Calculated properties

Task: estimate the r²SCAN shifted to the HSE06 gap result for RhSrH5 (Pbcm).
Answer: refractive index along the a axis at 589 nm 2.46, index of refraction along b at a wavelength of 589 nm 2.40 and RI at 589 nm (along c) 2.43

Task: estimate the r²SCAN+U result for MnRb2P4O12 (P21/c).
Answer: P–O nearest-neighbor distance 1.48 Å, Mn–O nearest-neighbor distance 2.16 Å and Rb–O nearest-neighbor distance 2.84 Å

Q: What does DFT-r2SCAN give for Sn2Pt2Ca (P4/nmm)?
A: The average net Bader charge per Ca atom is 1.48 e, the average net Bader charge per Pt atom is -1.30 e and the average net Bader charge per Sn atom is 0.56 e.

Task: estimate the DFT-r2SCAN result for Pt2Li (Fd-3m).
Answer: formation energy per atom -0.47 eV atom⁻¹

Q: What does DFT-r2SCAN give for PtNi3Ca2P4 (P-4m2)?
A: The nickel 3d occupation number per atom is 8.9, the mean energy of the filled nickel 3d states measured from the Fermi level is -2.42 eV, the platinum 5d occupation number per atom is 9.0, the mean energy of the filled platinum 5d states measured from the Fermi level is -4.31 eV, the phosphorus 3p occupation number per atom is 4.0 and the mean energy of the filled phosphorus 3p states measured from the Fermi level is -4.45 eV.

Task: estimate the DFT-HSE06 result for UHg2Rb2Br6 (C2/m).
Answer: theoretical Eg (direct) 2.42 eV

Task: estimate the DFT-r2SCAN result for Ir5Co (P-62m).
Answer: compression modulus 339 GPa

Q: What does r²SCAN+rVV10 give for Rb2TeSe (Pnma)?
A: The rubidium 4p occupation number per atom is 6.0, the VBM-referenced center of mass of the occupied Rb 4p partial DOS is -11.28 eV, the tellurium 5s occupation number per atom is 1.9, the VBM-referenced center of mass of the occupied Te 5s partial DOS is -9.93 eV, the tellurium 5p occupation number per atom is 4.6 and the VBM-referenced center of mass of the occupied Te 5p partial DOS is -1.57 eV.

Task: estimate the DFT-r2SCAN result for Zr5Si2Bi2 (Cmce).
Answer: average net Bader charge per Zr atom 1.25 e, average net Bader charge per Si atom -1.75 e and average net Bader charge per Bi atom -1.37 e

Q: What does DFT-r2SCAN give for IrTcHf2 (Fm-3m)?
A: The average volume per atom is 17.1 A^3/atom.

Task: estimate the r²SCAN+rVV10 result for BiCs2Te3 (Cmcm).
Answer: Drude plasma frequency 2.55 eV, rms Fermi velocity ⟨v_F²⟩^(1/2) 9.90 ×10⁵ m/s, resistivity–mean free path product (ρλ) 78.1 ×10⁻¹⁶ Ω m², smallest principal plasma frequency 0.12 eV, largest principal plasma frequency 4.40 eV and product of bulk resistivity and mean free path (ρ0λ) along the optimal axis 26.2 ×10⁻¹⁶ Ω m²

Task: estimate the r²SCAN with spin–orbit coupling result for Ba2YB2O6Cl (P21/m).
Answer: valence-band spin splitting 0.00 meV, k-linear spin-splitting coefficient of the valence band 0.00 eV Å, conduction-band spin splitting 0.00 meV and conduction-band spin-splitting constant α 0.00 eV Å